Within r²SCAN, Lu2Zn2O5 (P21/c) is found to have a calculated Eg (direct) of 1.89 eV.